Computed values

CTe2 in Pbcn, (001) in-plane biaxial strain of +2.4% / r2SCAN+D3(BJ) / hole eff. mass (directional harmonic avg.): 0.625 m₀ / strain energy Es: 1.586 meV atom⁻¹ / average of the two in-plane principal stresses (tension taken as positive): 0.289 GPa
Ag3ScAs2O8 in C2/m, (100) in-plane biaxial strain of +1.6% / v2-sregTM / electron effective mass: 0.38 m₀
zinc-blende CdS in F-43m / optB88-vdW / electron effective mass: 0.10 m₀ [lab value: CdS (P63mc): electron mass 0.2 m_e (at Γ)]
Ru4Ir5 in I4/mmm / r2SCAN / bulk modulus B: 361 GPa
FeOI in P2/c / HSE06 / calculated E_gap: 1.37 eV
TiNi5 in C2/m / PBEsol / transverse elastic wave velocity in the polycrystal: 3.233 km/s / elastic Debye temperature θD: 485.0 K
InFeGaF6 in C2, spins up-up-down-down / WC / total magnetic moment per atom: 0.00 μ_B/atom
In2BSbAs2 in Imm2, [100] axis strained uniaxially by +0.5% / HSE06 / calculated E_gap: 0.00 eV